Q: What does r2SCAN+rVV10 give for t-ZrO2:Mg (P42/nmc) with 6.25% Mg on the cation sublattice and 3.12% charge-compensating V_O on the O sublattice (clamped to the polar phase's (001) plane at +2% biaxial strain, in its own lowest orientation, one quasi-random Zr30Mg2O62 cell) (remark: not checked against measurements; the tetragonal cell is distorted, and is tetragonal only on average)?
A: The shortest axis of the pseudocubic unit cell is 5.032 Å, the intermediate edge length of the pseudocubic cell is 5.168 Å and the longest edge of the pseudocubic cell is 5.344 Å.